DFT results

Task: estimate the HSE06 with r²SCAN's spin-orbit shift result for monolayer InOCl stacked on monolayer ZrS2.
Answer: calculated bandgap of ZrS2 1.98 eV and calculated bandgap of InOCl 4.25 eV

Task: estimate the HSE06 with r²SCAN's spin-orbit shift result for monolayer BiTeBr stacked on monolayer MoSe2.
Answer: calculated bandgap of MoSe2 1.79 eV and calculated bandgap of BiTeBr 1.41 eV

Q: What does HSE06 with r²SCAN's spin-orbit shift give for monolayer BiTeBr stacked on monolayer HfS3?
A: The calculated bandgap of HfS3 is 1.94 eV and the calculated bandgap of BiTeBr is 1.41 eV.

Q: What does HSE06 with r²SCAN's spin-orbit shift give for SnS on WTeSe?
A: The calculated bandgap of WTeSe is 1.49 eV and the calculated bandgap of SnS is 2.13 eV.

Task: estimate the HSE06 with r²SCAN's spin-orbit shift result for monolayer Bi2Te2S stacked on monolayer MoO3 (remark: unreliable, as it has next to no gap).
Answer: calculated bandgap of MoO3 3.04 eV

Q: What does HSE06 with r²SCAN's spin-orbit shift give for monolayer MoSeTe stacked on monolayer ZrSeS (remark: unreliable, as it has next to no gap)?
A: The calculated bandgap of ZrSeS is 1.38 eV and the calculated bandgap of MoSeTe is 1.59 eV.

Q: What does HSE06 with r²SCAN's spin-orbit shift give for monolayer MoTe2 stacked on monolayer HfNBr?
A: The calculated bandgap of HfNBr is 2.97 eV and the calculated bandgap of MoTe2 is 1.37 eV.

Task: estimate the HSE06 with r²SCAN's spin-orbit shift result for SbI3 on PtSeTe.
Answer: calculated bandgap of PtSeTe 1.13 eV and calculated bandgap of SbI3 2.42 eV

Task: estimate the HSE06 with r²SCAN's spin-orbit shift result for ZrSe3 on GaSe.
Answer: calculated bandgap of GaSe 2.98 eV and calculated bandgap of ZrSe3 1.22 eV

Q: What does HSE06 with r²SCAN's spin-orbit shift give for monolayer TiNBr stacked on monolayer MoSi2N4 (remark: unreliable, as it has next to no gap)?
A: The calculated bandgap of MoSi2N4 is 2.40 eV and the calculated bandgap of TiNBr is 1.60 eV.

Task: estimate the HSE06 with r²SCAN's spin-orbit shift result for monolayer InOBr stacked on monolayer SbI3.
Answer: calculated bandgap of SbI3 2.42 eV and calculated bandgap of InOBr 3.65 eV

Task: estimate the HSE06 with r²SCAN's spin-orbit shift result for monolayer CH stacked on monolayer HgI2.
Answer: calculated bandgap of HgI2 2.56 eV and calculated bandgap of CH 4.32 eV

Task: estimate the HSE06 with r²SCAN's spin-orbit shift result for YOI on BiOI.
Answer: calculated bandgap of BiOI 2.01 eV and calculated bandgap of YOI 4.44 eV

Task: estimate the HSE06 with r²SCAN's spin-orbit shift result for monolayer GeS stacked on monolayer GaSe.
Answer: calculated bandgap of GaSe 2.98 eV and calculated bandgap of GeS 2.38 eV

Task: estimate the HSE06 with r²SCAN's spin-orbit shift result for monolayer WTeSe stacked on monolayer HfSeS.
Answer: calculated bandgap of HfSeS 1.41 eV and calculated bandgap of WTeSe 1.49 eV

Q: What does HSE06 with r²SCAN's spin-orbit shift give for WSeTe on PbFI?
A: The calculated bandgap of PbFI is 2.77 eV and the calculated bandgap of WSeTe is 1.49 eV.

Task: estimate the HSE06 with r²SCAN's spin-orbit shift result for monolayer Mg(OH)2 stacked on monolayer PtSe2.
Answer: calculated bandgap of PtSe2 1.74 eV and calculated bandgap of Mg(OH)2 4.69 eV

Q: What does HSE06 with r²SCAN's spin-orbit shift give for monolayer CaFI stacked on monolayer SnSe2?
A: The calculated bandgap of SnSe2 is 1.45 eV and the calculated bandgap of CaFI is 5.25 eV.

Task: estimate the HSE06 with r²SCAN's spin-orbit shift result for BiTeI on Mo0.5W0.5Te2 (remark: unreliable, as it has next to no gap).
Answer: calculated bandgap of Mo0.5W0.5Te2 1.29 eV and calculated bandgap of BiTeI 1.17 eV

Task: estimate the HSE06 with r²SCAN's spin-orbit shift result for monolayer MoxW1−xS2 (x = 0.75) stacked on monolayer InSe.
Answer: calculated bandgap of InSe 2.39 eV and calculated bandgap of Mo0.75W0.25S2 2.06 eV

Q: What does HSE06 with r²SCAN's spin-orbit shift give for Bi2Te2Se on InSe?
A: The calculated bandgap of InSe is 2.39 eV.

Q: What does HSE06 with r²SCAN's spin-orbit shift give for monolayer HgI2 stacked on monolayer In2Se3-tet?
A: The calculated bandgap of In2Se3-tet is 1.50 eV and the calculated bandgap of HgI2 is 2.56 eV.

Q: What does HSE06 with r²SCAN's spin-orbit shift give for monolayer PtTe2 stacked on monolayer PtSSe?
A: The calculated bandgap of PtSSe is 2.11 eV and the calculated bandgap of PtTe2 is 0.646 eV.

Q: What does HSE06 with r²SCAN's spin-orbit shift give for PtTe2 on PtS2?
A: The calculated bandgap of PtS2 is 2.62 eV and the calculated bandgap of PtTe2 is 0.646 eV.